First-principles data

According to OFR2, cubic barium tungsten molybdenum oxide (Ba₂WMoO₆) (Fm3̄m, #225) (at p = 10 GPa) has a density of states within about 0.2 eV of the Fermi level of 0.382 states/eV per atom. According to PBEsol, rhombohedral Ru-Co compound Ru₆Co (R3̄m, #166) (at p = 1.5 GPa) has a density of states within about 0.2 eV of the Fermi level of 1.423 states/eV per atom, a spin polarisation near the Fermi level of 8.50 % and a largest spin moment on one atom of 0.691 μB. According to LAK, RhAlCu2 (Pmm2) (-3% biaxial strain in the (001) plane, other dimensions held) has a density of states within about 0.2 eV of the Fermi level of 0.359 states/eV per atom. At the TM level, hexagonal Ta-Cu compound TaCu₃ (P6̄m2, #187) shows a density of states within about 0.2 eV of the Fermi level of 0.519 states/eV per atom and a mean Fermi velocity of 5.180 10⁵ m/s. According to LDA, Ta2RuPt (Cmmm) has a density of states within about 0.2 eV of the Fermi level of 0.544 states/eV per atom. At the PBEsol level, orthorhombic strontium copper oxide (Sr₃Cu₂O₅) (Immm, #71) shows a density of states within about 0.2 eV of the Fermi level of 0.233 states/eV per atom. At the LDA level, CaCrCl6 (R-3) shows a density of states within about 0.2 eV of the Fermi level of 0.647 states/eV per atom, a spin polarisation near the Fermi level of 99.96 % and a largest spin moment on one atom of 2.058 μB. At the r2SCAN level, hexagonal yttrium copper silicide (YCuSi) (P6₃/mmc, #194) shows a density of states within about 0.2 eV of the Fermi level of 0.430 states/eV per atom, a shear modulus (Hill average) of 59.88 GPa, a Young's modulus (Hill average) of 150.0 GPa, an elastic constant C11 of 216.6 GPa, an elastic constant C12 of 52.89 GPa and an elastic constant C13 of 74.14 GPa.